DFT results

trigonal SeTe₃VW (P3m1) was studied in rev-vdW-DF2, where its ρ_calc equals 8.027 g/cm^3, its ⟨dNN⟩ equals 2.652 Å, its lattice parameter a equals 3.496 Å, its lattice constant c equals 13.61 Å and its mean V-site bond distance (CN = 6) equals 2.610 Å.
Within PBE, tetragonal Al₂O₆SrTi (P4/mmm) is found to have a Debye temperature derived from elastic moduli of 764.6 K.
Within PET-OMat-S (machine-learned potential), trigonal Al₂GaIn₃N₆ (P3m1) (P3m1 configuration, 12% heteroatomic pairs) is found to have an isotropic shear modulus μ (Hill approximation) of 74.53 GPa, a VRH Young's modulus of 190.7 GPa, a second-order elastic constant C11 of 244.4 GPa, a second-order elastic constant C12 of 92.01 GPa, a second-order elastic constant C13 of 82.92 GPa and a second-order elastic constant C33 of 293.3 GPa.
rhombohedral ordered Sc₀.₅In₀.₅N (R3̄m) was studied in SCAN, where its calculated electronic band gap equals 2.32 eV.